DFT results

compound & symmetry & system & functional & remark & result \\
\hline
BN & - & sheet & DFT-LDA & - & calculated E_gap 4.54 eV \\
Zn2GeSe2S2 & P-42m & superlattice with 2/2 periodicity & PBE+D3+U & - & hole conductivity effective mass (directional harmonic mean) 0.400 mₑ \\
anti-K2NiF4-type Ca4P2O & - & - & PW91 & - & hole conductivity effective mass (directional harmonic mean) 0.523 mₑ \\
Ni2BC & Pmma & superlattice with 1/1 periodicity & rSCAN & - & density of states N(E) averaged over approximately EF ± 0.4 eV 0.407 states/eV per atom \\
CoNi2Fe2 & P4/n & superlattice with 2/2 periodicity & GGA-PBEsol & - & formation energy per atom 0.05 eV atom⁻¹ \\
HfTiN2 & C2/m & - & WC & - & average volume per atom 10.6 Å³/atom \\
AlMgAg4Sc2 & P4/mmm & superlattice with 1/1 periodicity & GGA-PBEsol & - & average volume per atom 17.8 Å³/atom \\
Li2AgSb & Fm-3m & - & GGA-PBE & doubtful: the cell's symmetry or starting geometry may have kept it from a lower structure & density of states N(E) averaged over approximately EF ± 0.4 eV 0.241 states/eV per atom \\